[PBEsol + Boltzmann transport with a constant relaxation time] Ag2 Al1 Li1 (Fm3̄m, #225), cell and coordinates from the r²SCAN meta-GGA (remark: the same calculation in r2SCAN missed its lab check on Hall coefficients for a constant mean free path): 295 K ordinary Hall coeff. (low field, − for electrons, + for holes) = 0.466 ×10⁻¹⁰ m³/C
[harmonic transition-state theory on optB88-vdW//rev-vdW-DF2] the reaction SiCl2N(C(CH3)(NCH(CH3)2))(CH(CH3)2)* → SiClN(C(CH3)(NCH(CH3)2))(CH(CH3)2)* + Cl* on Ni/Si-terminated NiSi(111) (remark: the same calculation in rev-vdW-DF2 missed its lab check on barriers; the surface itself rearranges; the barrier may be too low, as DFT didn't follow the whole path): log₁₀(k_−1/s⁻¹), reverse step, per site with θ = 1 for each reacting adsorbate, T = 300 °C = 3.9
[RPBE] Cr diffusion along the Σ5 (310)[001] symmetric tilt grain boundary in fcc Au (remark: the same calculation in r2SCAN missed its lab check): Cr_Au–V_Au pair migration barrier along [13̄0] = 0.58 eV
[rev-vdW-DF2//r²SCAN+rVV10] a-SiO₂ (4.1 OH/nm²), reaction OH* + imidazole → N2C3H3* + H2O, 1.45 nm² of surface per supercell (remark: r2SCAN+rVV10 missed its lab check on barriers; one patch of a glass that a learned potential made; the reference surface relaxed to a lower form; the slab has a lower form): apparent activation energy relative to the separated reactants = 0.78 eV
[transition-state theory on CCSD(T)//PBE0-D3(BJ)] gas-phase reaction HfCp(NMe2)3 + NH3 → HfCp(NH2)(NMe2)2 + HNMe2 (remark: not checked against measurements; the barrier from the reactants' complex may be much higher): log10 of the pseudo-first-order rate coefficient (s⁻¹) at 200 °C under 100 Pa of the co-reactant = -2.4, log10 of the pseudo-first-order rate coefficient (s⁻¹) at 300 °C under 100 Pa of the co-reactant = -1.7, log10 of the pseudo-first-order rate coefficient (s⁻¹) at 400 °C under 100 Pa of the co-reactant = -1.1
[PBEsol] perovskite cell of 8 SrTiO₃ units with 2 of its titanium atoms replaced by tin, Cc (No. 9), one stress-free SQS cell, pseudocubic setting with a ≤ b ≤ c (remark: not checked against measurements; the cell is polar, so this may be a frozen ferroelectric's response; omits the quantum motion that keeps real SrTiO3 non-polar; includes local shifts around the defects): point-charge polarization with formal ionic charges = 11.4 μC cm⁻²
[r2SCAN] an O vacancy with added 2 F near the interface of amorphous HfO2 on amorphous InGa3Zn2O8, 2.5 Å into the amorphous InGa3Zn2O8 from interface 1 (remark: one site in one model; includes a wider rearrangement of the stack; a lower structure may be missing; not checked against measurements): passivation reaction energy referenced to F₂ molecules, with the Fermi level at mid-gap of amorphous InGa₃Zn₂O₈ (negative = exothermic) = -5.43 eV, E_pass for passivation with 2 HF molecules and H₂ evolution, negative if exothermic, EF = midgap of amorphous InGa₃Zn₂O₈ = 0.20 eV
[TASK on r²SCAN geometries] Si3Ge (P-4m2) with In on 2.08% of the Ge sites (2.5×10²⁰ cm⁻³), ordered alloy, periodic array of neutral dopants, at the undoped r2SCAN lattice, no spin-orbit coupling (remark: not checked against measurements): doping-induced shift of the lowest sublevel of the split valence band edge = -0.250 eV, spectral weight w of the lowest-lying state split from the VB edge = 16 %, shift of the second-lowest VBM sublevel (doped − undoped) = 0.106 eV, Bloch spectral weight of the second level of the split VBM in order of increasing energy = 82 %
[r2SCAN] tetragonal PbTiO₃ (P4mm, #99), Si(Pb): dNN(Si–O) at q = +2 = 1.68 Å, off-center displacement of Si (charge state +2) = 1.50 Å, dNN(Si–O) at q = +1 = 1.77 Å, off-center displacement of Si (charge state +1) = 1.01 Å, dNN(Si–O) at q = 0 = 1.93 Å, off-center displacement of Si (charge state 0) = 0.70 Å
[r²SCAN+rVV10] a free-standing (110) film of 8 cation layers cut from monoclinic (P21/c) Hf0.5Zr0.5O2, Hf and Zr in alternate planes, with 2 × (O replaced by 2 F) on each face per 38 Å² cell (remark: not checked against measurements; the k-mesh can miss a band edge): electron affinity (EA) from the bulk conduction band minimum, higher-vacuum-level face = 5.45 eV, electron affinity χ of the lower-E_vac face, referenced to the bulk conduction band minimum = 5.38 eV
[r²SCAN+rVV10] single W atom on freestanding h-BN monolayer with a 21.8° tilt grain boundary of pentagon-heptagon (5-7) pairs containing N-N bonds, activated state for permeation through the membrane (remark: the highest hop lies on one face, not in the crossing): vertical displacement from the sheet midplane, upward positive = 2.22 Å, W Bader charge = 0.47 e, site-projected moment of W (Hirshfeld scheme) = 3.94 Bohr magnetons, total magnetic moment = 4 Bohr magnetons, d_min(W–N) = 1.98 Å, d_min(W–B) = 2.45 Å
[ωB97X-D3(BJ)] gaseous Hf(NEt2)3, name: tris(diethylamido)hafnium: smallest hafnium–nitrogen internuclear separation (central atom to ligand) = 2.036 Å, longest center-to-ligand Hf–N distance = 2.054 Å, smallest angle subtended at hafnium by two bonded nitrogen atoms = 109 deg, largest ∠N–Hf–N = 118 deg
[r2SCAN] amorphous 10:1:1 indium-gallium-zinc oxide, O atom (bonded to 2 In and 1 Ga; 2.82 Å from the defect) at an O vacancy holding two H (charge +2; as one H on metal and a hydroxyl; the missing O was bonded to 3 In; nearest metals In at 1.8 Å, In at 2.3 Å, In at 2.3 Å, In at 3.2 Å and In at 3.6 Å) (remark: such values missed their lab check; a learned potential made the glass): C_Q (e²qQ/h) of ¹⁷O = 3.28 MHz, asymmetry ηQ of the quadrupole coupling tensor = 0.79
[rev-vdW-DF2] parallel-aligned WS₂ bilayer undergoing in-plane interlayer translation from AbA BcB to AbA CaC registry, out-of-plane pressure of 2 GPa, stacking labeled bottom to top, anions in uppercase (remark: not checked against measurements; sensitive to the choice of valence shells): energy barrier to lateral sliding of the layers = 27.05 meV per unit cell, energy barrier per unit area for interlayer sliding = 3.108 meV/Å², maximum interlayer shear stress = 856 MPa
[r2SCAN] B substituting for Si at the coincidence interface of Si-terminated NiSi2(111) with Ti-terminated TiN(111), one solute atom per 0.88 nm², matched at 7:12 surface cells, rotated by 10.9°, TiN strained by -2.8% and -2.8% (remark: not checked against measurements; an idealized interface, with no sites tried inside the TiN; the conductor would break within itself first): impurity segregation energy to the cleaved TiN face from substitutional solution in bulk NiSi₂ (negative favours segregation) = -0.01 eV
[r²SCAN+rVV10] OSG (SiCOH) with two methyl groups per three Si atoms (modeled as Si₂₇C₁₈O₄₅H₅₄), one Kr atom, guest stationary in the most stable position of one cell, its centre 3.06 Å from the nearest atom of the empty glass, nearest guest–host pair Kr–H at 3.27 Å (remark: the glass is a bond-switching model): maximum guest harmonic frequency in the frozen-host approximation = 60 cm⁻¹, 2nd highest harmonic normal-mode frequency of the gas species with the glass network fixed = 50 cm⁻¹, harmonic vibrational frequency of the guest's 3rd highest mode with the glass atoms frozen = 30 cm⁻¹
[r²SCAN-D4//ωB97X-D3(BJ)] gaseous Rh(N2)⁺, triplet, cation of: (dinitrogen)rhodium (remark: the singlet is spin-contaminated, so the true gap is probably about twice this): electronic energy of the singlet state with respect to the triplet state = 0.48 eV
[DD-PBE0] interstitial hydrogen in low-density amorphous InGaZnO₄ (4.75 g/cm³), 168-atom model no. 5 (remark: a learned potential made the glass; not checked against measurements): position of the (+1/-1) defect level below the bottom of the conduction band (energetically most favourable site for each charge, hydride centres only at -1) = 0.16 eV, (+1/-1) charge transition level below the conduction band minimum, between the most stable site of each charge state = 0.27 eV
[r²SCAN+rVV10] Ruddlesden-Popper Sr2TiO4, (001) film at +1% biaxial strain, space group I4/mmm, the ideal Ruddlesden-Popper cell's axes a ≤ b (remark: not checked against measurements): lattice parameter a = 3.915 Å, lattice parameter b = 3.915 Å, c lattice parameter = 12.474 Å, unit-cell volume per formula unit (V/Z) = 95.58 Å3, mean angle subtended at a shared anion by adjacent octahedral cations = 180.0 deg
[rev-vdW-DF2] the reaction SiHF3* → SiF3* + H* on Si-terminated tetragonal MoSi2(112): Si–H distance in the transition state, breaking bond = 1.63 Å, abs(ν_imag) at the TS, rigid slab = 134 cm⁻¹, net atomic Bader charges summed over the adsorbate in the transition state = -0.36 e, zero-point energy correction to the forward activation energy = -0.08 eV
[r²SCAN+rVV10] a free-standing (101) film of 6 cation layers cut from polar orthorhombic (Pca21) ZrO2, polar axis c, with 1 × (F⁻ added on the positive face and O replaced by F on the negative face) per 37 Å² cell (remark: not checked against measurements): longitudinal surface stress along the 5.06 Å edge of the surface cell (negative if compressive) = 0.30 N/m, surface stress perpendicular to the 5.06 Å cell edge (tensile positive) = 4.72 N/m, absolute off-diagonal component of the surface stress tensor, with one axis along the 5.06 Å cell edge = 0.58 N/m
[RPBE] interstitial N at the metastable form of the coincidence interface of NiAl(110) with N-terminated wurtzite AlN(000-1), one solute atom per 0.93 nm², matched at 8:11 surface cells, rotated by 12.4°, AlN strained by 3.7% and -2.7% (remark: the same calculation in r2SCAN missed its lab check; an idealized interface, with no sites tried inside the AlN; the clean interface may be only metastable; the conductor would break within itself first; the fracture surfaces are metastable): change in Griffith work of interfacial separation per solute atom (Rice-Wang, negative if embrittling), solute on the NiAl fracture surface = -0.57 eV
[r²SCAN+rVV10] PSG with a cation fraction P/(P + Si) of 1/9 (model Si₃₂P₄O₇₄), reaction Si-O + HBr → Si-Br + H-O of one molecule with one Si-O bond, at the bond giving the lowest saddle point located (remark: barely checked against measurements; the glass is a bond-switching model; probably about 0.2 eV too low, to judge by coupled cluster on molecules): reaction barrier measured from the molecule's most stable state beside the bond = 0.87 eV
[ωB97M(2)//PBE0-D3(BJ)] the gas-phase reaction InMe2(NCO) → InMe2 + NCO (remark: not checked against measurements): bond dissociation enthalpy at 298 K = 412.1 kJ/mol
[B3LYP-D4/C-PCM] second transition state in the aqueous oxidation of the Ge-Si bond of Ge(OSiH3)3-SiH3 (a cluster model of SiGe under its native oxide) by HO2⁻, 3 further explicit waters, etchant at 1 mol/L, multistep oxidation; at this point: Si-O forms and Ge-O breaks: Ge–Si distance to the leaving group = 2.368 Å, unsigned wavenumber of the imaginary mode = 69 cm⁻¹
[r2SCAN] TiN (Fm-3m), interstitial H, another low site, H next to 1 N, 1.00 Å from the nearest ideal N site: net Bader charge of hydrogen = 0.22 e, V_Bader(H) = 1.9 Å3
[PBEsol] cluster of 2 Ag atoms on the clean W termination of WC(0001), most stable structure located, not reacted with the substrate (remark: the same calculation in r2SCAN+rVV10 missed its lab check): island binding energy per atom with respect to well-separated adatoms (> 0 if bound) = -0.02 eV, dissociation energy for loss of one atom as an isolated adatom = -0.03 eV, E/atom above the bulk metal = 0.08 eV, binding energy per atom relative to free atoms (positive = bound) = 3.01 eV
[r²SCAN-D4//ωB97X-D3(BJ)] the gas-phase silylation Mo((CH3)3CN)2(N(CH3)2)2 + Si2H6 → Mo((CH3)3CN)2(N(CH3)2)(SiH3) + SiH3N(CH3)2 (remark: not checked against measurements): 298 K reaction enthalpy = -7.4 kJ/mol
[PBE0-D3(BJ)] gas-phase reaction AsH2Me → AsH2 + Me: r(As-C), leaving ligand, reactant geometry = 1.971 Å, total Mayer-Wiberg bond order to the leaving ligand = 1.01, relaxed force constant of the dissociating bond = 241 N/m, Σq_Bader over the atoms of the leaving ligand, reactant state = -0.26 e, bond snapping energy (electronic, unrelaxed fragments) = 310 kJ/mol
[binary-encounter-Bethe (BEB) theory on Hartree-Fock orbitals with an ωB97M-V threshold] gaseous GaCl3(OMe2), name: trichloro(dimethyl ether)gallium (remark: not checked against measurements): maximum total electron ionization cross section σ_max = 18.2 Å², electron energy at the ionization cross section maximum = 77 eV
[r²SCAN+rVV10] gaseous butanethiol (BuSH), C atom (bonded to 2 H, C and S), isolated molecule: d(C–H) = 1.09 Å, length of the C–C bond = 1.52 Å, d(C–S) = 1.82 Å
[rev-vdW-DF2//r²SCAN+rVV10] Si₅H₁₂ adsorbed on hydroxylated α-Al₂O₃(0001) with 15.3 × 10¹⁴ bridging OH per cm², intact molecule, surface coverage 0.73 nm^-2 (remark: not checked against measurements): E_ads (negative for stable adsorption) = -0.47 eV